First-principles data

Within r2SCAN+D4, Au5Bi2Sb4(111) [C2/c] is found to have a surface energy per unit area of 0.58 J/m2. The (021) surface of Pr3AsO6 [Cmc21] was studied in DFT-r2SCAN (remark: may be polar), where its surface energy per unit area equals 0.95 J/m2. Tc5Al4Ge6 [I4] was studied in DFT-r2SCAN, where its heat of formation equals -0.36 eV per atom. CdGa2GeN4 [I-42m] was studied in a fit to the RPA's screening (on r2SCAN's bands), where its range-separation parameter μ equals 1.41 Å⁻¹. Zn3Sc3N5 [P63/mmc] was studied in DFT-r2SCAN, where its V/N equals 11.4 Å³ per atom. NaLaTi2O6 [Pmc21] was studied in DD-RSH-CAM with spin-orbit coupling, where its theoretical Eg equals 4.92 eV. Ge3Te2O12(01-18) [R-3] was studied in DFT-r2SCAN (remark: may be polar), where its surface energy per unit area equals 0.80 J/m2. Within r2SCAN+rVV10, Cs8Pb7HgBr24 [P-1] is found to have a V/N of 38.5 Å³ per atom.